Simulation summary

Compound  Case  Functional  Remark  Result
gallium zinc oxide (amorphous, 2 Ga per 1 Zn)  O atom (neighbours Ga at 1.89 Å (which has 4 O), Ga at 1.91 Å (4 O), Ga at 1.92 Å (4 O), Zn at 2.41 Å (4 O)), undefected host, quenched structure no. 7, broadening width 1 eV, energies corrected to reproduce the experimental peak in ZnO  LAK with a full core hole on r2SCAN geometries  not checked against measurements; a learned potential made the glass  maximum cross section σ_max of the sole O K-edge absorption peak 1.70 Mb
indium zinc oxide (amorphous, 2 In per 1 Zn)  O atom (neighbours Zn at 1.98 Å (which has 4 O), Zn at 2.00 Å (4 O), Zn at 2.16 Å (4 O), In at 2.20 Å (5 O); 1.61 Å from the defect) at an O vacancy (charge +2; the missing O was bonded to 1 In and 3 Zn; nearest metals Zn at 1.8 Å, Zn at 2.0 Å, In at 2.7 Å, Zn at 2.7 Å and In at 3.3 Å), broadening = 1 eV, energy calibrated to expt. ZnO peak  r2SCAN with a full core hole  not checked against measurements; a learned potential made the glass  cross section at the 1st of 2 maxima in the O K-edge NEXAFS spectrum 1.10 Mb; absolute height of the 2nd of 2 peaks in the oxygen K-edge absorption spectrum 0.79 Mb
amorphous Ga-Zn oxide (Ga:Zn = 1:2)  O atom (of a hydroxyl; neighbours Zn at 2.04 Å (which has 4 O), Zn at 2.05 Å (4 O), Zn at 2.12 Å (4 O); H at 0.979 Å; 0.98 Å from the defect) at interstitial H (charge +1; as a hydroxyl; nearest metals Zn at 2.3 Å, Zn at 2.4 Å, Ga at 2.5 Å, Zn at 2.5 Å and Zn at 2.5 Å), 1 eV broadening, energy scale calibrated to ZnO's measured peak  LAK with a full core hole on r2SCAN geometries  not checked against measurements; a learned potential made the glass  cross section at the 1st of 2 maxima in the O K-edge NEXAFS spectrum 1.23 Mb; absolute height of the 2nd of 2 peaks in the oxygen K-edge absorption spectrum 1.29 Mb
amorphous oxide with a metal composition of In:Ga:Zn = 1:4:1  O atom (neighbours Ga at 1.85 Å (which has 4 O), Ga at 1.87 Å (4 O), In at 2.28 Å (6 O); 2.49 Å from the defect) at an O vacancy (charge 0; the missing O was bonded to 2 Ga and 1 Zn; nearest metals Ga at 1.6 Å, Zn at 1.7 Å, Ga at 2.2 Å, Ga at 2.6 Å and In at 3.3 Å), broadening = 1 eV, energy calibrated to expt. ZnO peak  r2SCAN with a full core hole  not checked against measurements; a learned potential made the glass  cross section at the 1st of 3 maxima in the O K-edge NEXAFS spectrum 1.32 Mb; absolute height of the 2nd of 3 peaks in the oxygen K-edge absorption spectrum 0.58 Mb; peak absorption cross section σ_peak at the oxygen K edge (3rd peak out of 3) 0.54 Mb
low-density non-crystalline InGaZnO₄ (mass density 5.24 g/cm³)  O atom (neighbours Zn at 1.95 Å (which has 4 O), Zn at 1.98 Å (4 O), In at 2.09 Å (5 O), In at 2.24 Å (6 O)), undefected host, quenched structure no. 6, broadening width 1 eV, energies corrected to reproduce the experimental peak in ZnO  r2SCAN with half a core hole  not checked against measurements; a learned potential made the glass  cross section at the 1st of 3 maxima in the O K-edge NEXAFS spectrum 1.06 Mb; absolute height of the 2nd of 3 peaks in the oxygen K-edge absorption spectrum 1.05 Mb; peak absorption cross section σ_peak at the oxygen K edge (3rd peak out of 3) 1.14 Mb
indium gallium oxide (amorphous, 1 In per 5 Ga)  O atom (neighbours Ga at 1.98 Å (which has 6 O), In at 2.11 Å (5 O), In at 2.12 Å (5 O)), undefected host, quenched structure no. 7, broadening width 1 eV, energies corrected to reproduce the experimental peak in ZnO  LAK with a full core hole on r2SCAN geometries  not checked against measurements; a learned potential made the glass  cross section at the 1st of 4 maxima in the O K-edge NEXAFS spectrum 0.73 Mb; absolute height of the 2nd of 4 peaks in the oxygen K-edge absorption spectrum 0.87 Mb; peak absorption cross section σ_peak at the oxygen K edge (3rd peak out of 4) 0.67 Mb; oxygen K-edge X-ray absorption cross section at peak 4 of 4 0.34 Mb
amorphous oxide with a metal composition of In:Ga:Zn = 1:3:2  O atom (neighbours Ga at 1.87 Å (which has 4 O), Zn at 1.95 Å (5 O), Zn at 2.12 Å (4 O), Zn at 2.15 Å (4 O)), undefected host, quenched structure no. 6, broadening width 1 eV, energies corrected to reproduce the experimental peak in ZnO  LAK with a full core hole on r2SCAN geometries  not checked against measurements; a learned potential made the glass  cross section at the 1st of 2 maxima in the O K-edge NEXAFS spectrum 1.45 Mb; absolute height of the 2nd of 2 peaks in the oxygen K-edge absorption spectrum 0.49 Mb
indium zinc oxide (amorphous, 1 In per 5 Zn)  O atom (neighbours Zn at 1.89 Å (which has 3 O), Zn at 1.98 Å (4 O), Zn at 2.13 Å (4 O), Zn at 2.15 Å (4 O); 1.61 Å from the defect) at an O vacancy (charge +2; the missing O was bonded to 4 Zn; nearest metals Zn at 1.9 Å, Zn at 1.9 Å, Zn at 2.1 Å, Zn at 2.3 Å and Zn at 3.4 Å), broadening = 1 eV, energy calibrated to expt. ZnO peak  r2SCAN with a full core hole  not checked against measurements; a learned potential made the glass; includes a lasting rearrangement of the glass  cross section at the 1st of 3 maxima in the O K-edge NEXAFS spectrum 1.11 Mb; absolute height of the 2nd of 3 peaks in the oxygen K-edge absorption spectrum 0.48 Mb; peak absorption cross section σ_peak at the oxygen K edge (3rd peak out of 3) 0.40 Mb
amorphous oxide with a metal composition of In:Ga:Zn = 1:1:2  O atom (neighbours Ga at 1.85 Å (which has 4 O), Ga at 1.87 Å (4 O), Zn at 1.89 Å (4 O); 3.71 Å from the defect) at an O vacancy (charge 0; the missing O was bonded to 2 Ga and 1 Zn; nearest metals Zn at 1.5 Å, Ga at 1.8 Å, Ga at 2.1 Å, Zn at 3.1 Å and Zn at 3.3 Å), broadening = 1 eV, energy calibrated to expt. ZnO peak  r2SCAN with half a core hole  not checked against measurements; a learned potential made the glass; includes a lasting rearrangement of the glass  cross section at the 1st of 3 maxima in the O K-edge NEXAFS spectrum 1.61 Mb; absolute height of the 2nd of 3 peaks in the oxygen K-edge absorption spectrum 0.58 Mb; peak absorption cross section σ_peak at the oxygen K edge (3rd peak out of 3) 0.56 Mb
amorphous In-Zn oxide (In:Zn = 5:1)  O atom (neighbours In at 2.10 Å (which has 5 O), In at 2.11 Å (6 O), In at 2.15 Å (5 O)), defect-free, quenched sample 7, 1 eV broadening, energy scale calibrated to ZnO's measured peak  r2SCAN with half a core hole  not checked against measurements; a learned potential made the glass  cross section at the 1st of 4 maxima in the O K-edge NEXAFS spectrum 1.04 Mb; absolute height of the 2nd of 4 peaks in the oxygen K-edge absorption spectrum 0.90 Mb; peak absorption cross section σ_peak at the oxygen K edge (3rd peak out of 4) 0.49 Mb; oxygen K-edge X-ray absorption cross section at peak 4 of 4 0.45 Mb
indium zinc oxide (amorphous, 1 In per 2 Zn)  O atom (neighbours Zn at 1.99 Å (which has 4 O), Zn at 2.09 Å (4 O), In at 2.10 Å (5 O), In at 2.25 Å (6 O); 1.68 Å from the defect) at an O vacancy (charge +2; the missing O was bonded to 2 In and 2 Zn; nearest metals Zn at 1.9 Å, In at 1.9 Å, Zn at 2.0 Å, In at 2.5 Å and Zn at 3.0 Å), broadening = 1 eV, energy calibrated to expt. ZnO peak  r2SCAN with half a core hole  not checked against measurements; a learned potential made the glass  cross section at the 1st of 4 maxima in the O K-edge NEXAFS spectrum 1.01 Mb; absolute height of the 2nd of 4 peaks in the oxygen K-edge absorption spectrum 0.83 Mb; peak absorption cross section σ_peak at the oxygen K edge (3rd peak out of 4) 0.61 Mb; oxygen K-edge X-ray absorption cross section at peak 4 of 4 0.51 Mb
amorphous Ga-Zn oxide (Ga:Zn = 1:1)  O atom (neighbours Ga at 1.89 Å (which has 5 O), Ga at 1.91 Å (5 O), Zn at 2.09 Å (4 O), Zn at 2.32 Å (5 O); 3.71 Å from the defect) at an O vacancy (charge +2; the missing O was bonded to 1 Ga and 3 Zn; nearest metals Ga at 2.1 Å, Zn at 2.7 Å, Zn at 2.8 Å, Zn at 2.9 Å and Ga at 3.2 Å), 1 eV broadening, energy scale calibrated to ZnO's measured peak  r2SCAN with half a core hole  not checked against measurements; a learned potential made the glass; includes a lasting rearrangement of the glass  cross section at the 1st of 2 maxima in the O K-edge NEXAFS spectrum 1.37 Mb; absolute height of the 2nd of 2 peaks in the oxygen K-edge absorption spectrum 0.82 Mb
gallium zinc oxide (amorphous, 5 Ga per 1 Zn)  O atom (neighbours Ga at 1.89 Å (which has 4 O), Ga at 1.93 Å (4 O), Ga at 1.94 Å (4 O); 2.22 Å from the defect) at an O vacancy (charge +2; the missing O was bonded to 3 Ga; nearest metals Ga at 2.2 Å, Ga at 2.3 Å, Ga at 2.4 Å, Ga at 2.9 Å and Ga at 3.3 Å), broadening = 1 eV, energy calibrated to expt. ZnO peak  r2SCAN with a full core hole  not checked against measurements; a learned potential made the glass  cross section at the 1st of 3 maxima in the O K-edge NEXAFS spectrum 1.58 Mb; absolute height of the 2nd of 3 peaks in the oxygen K-edge absorption spectrum 0.84 Mb; peak absorption cross section σ_peak at the oxygen K edge (3rd peak out of 3) 0.40 Mb
indium gallium oxide (amorphous, 1 In per 2 Ga)  O atom (neighbours Ga at 1.78 Å (which has 4 O), In at 2.12 Å (6 O), In at 2.22 Å (6 O)), undefected host, quenched structure no. 8, broadening width 1 eV, energies corrected to reproduce the experimental peak in ZnO  r2SCAN with half a core hole  not checked against measurements; a learned potential made the glass  cross section at the 1st of 3 maxima in the O K-edge NEXAFS spectrum 0.93 Mb; absolute height of the 2nd of 3 peaks in the oxygen K-edge absorption spectrum 0.87 Mb; peak absorption cross section σ_peak at the oxygen K edge (3rd peak out of 3) 0.73 Mb
indium zinc oxide (amorphous, 1 In per 3 Zn)  O atom (neighbours Zn at 1.90 Å (which has 3 O), Zn at 2.01 Å (4 O), Zn at 2.02 Å (4 O), Zn at 2.04 Å (4 O); 2.41 Å from the defect) at an O vacancy (charge +2; the missing O was bonded to 4 Zn; nearest metals Zn at 1.9 Å, Zn at 2.1 Å, Zn at 2.4 Å, Zn at 2.9 Å and Zn at 2.9 Å), broadening = 1 eV, energy calibrated to expt. ZnO peak  r2SCAN with half a core hole  not checked against measurements; a learned potential made the glass  cross section at the 1st of 4 maxima in the O K-edge NEXAFS spectrum 1.13 Mb; absolute height of the 2nd of 4 peaks in the oxygen K-edge absorption spectrum 0.65 Mb; peak absorption cross section σ_peak at the oxygen K edge (3rd peak out of 4) 0.61 Mb; oxygen K-edge X-ray absorption cross section at peak 4 of 4 0.49 Mb
indium gallium oxide (amorphous, 2 In per 1 Ga)  O atom (neighbours Ga at 1.89 Å (which has 4 O), Ga at 1.95 Å (5 O), In at 2.11 Å (6 O)), undefected host, quenched structure no. 8, broadening width 1 eV, energies corrected to reproduce the experimental peak in ZnO  r2SCAN with half a core hole  not checked against measurements; a learned potential made the glass  cross section at the 1st of 2 maxima in the O K-edge NEXAFS spectrum 1.30 Mb; absolute height of the 2nd of 2 peaks in the oxygen K-edge absorption spectrum 0.44 Mb